First-principles data

We ran PBEsol on Cu2BeGeS4 (I-4, tetragonal) and found that its computed bandgap energy is 0.98 eV.
When Pb2CdSnSe4 (R-3m) is calculated with PBEsol (remark: doubtful: the gap is so narrow that the bands may be crossed or inverted), the computed bandgap energy is 0.09 eV.
We ran r²SCAN on Al3RuCo4 (P4mm, tetragonal) and found that its computed bandgap energy is 0.00 eV.
When ordered RbI1.5Br0.5 (C2/m, monoclinic) (on the lattice of K2I3Br) is calculated with DD-RSH-CAM, the computed bandgap energy is 4.24 eV.
We ran HSE06 on Be3Hg3SeTe5 (P3m1) (+2% uniaxial strain along [0001]) and found that its computed bandgap energy is 0.22 eV.
When Fe3InCd2 (P4/mmm) is calculated with HSE06, the computed bandgap energy is 0.00 eV.
We ran r²SCAN+SOC on L12 titanium trialuminide and found that its computed bandgap energy is 0.00 eV. In experiments on TiAl3 (phase not stated), the band gap is 0 eV (metallic, no gap).
When Ni3IrCa2P4 (P-4m2, tetragonal) is calculated with HISS+SOC, the computed bandgap energy is 0.00 eV.
When In2CuCoNi2 (P3m1, trigonal) is calculated with r²SCAN, the computed bandgap energy is 0.00 eV.
We ran r²SCAN on ZnCuAs (P63mc, hexagonal) (-4.5% biaxial strain in the (11-20) plane) and found that its computed bandgap energy is 0.00 eV.
When PbSi7C3Ge5 (R3m, rhombohedral) (at 4 GPa) is calculated with HSE12, the computed bandgap energy is 0.00 eV.
When Ga2Y2ScN5 (Imm2, orthorhombic) (on the lattice of ScIn2Ga2N5) is calculated with PBEsol, the computed bandgap energy is 1.17 eV.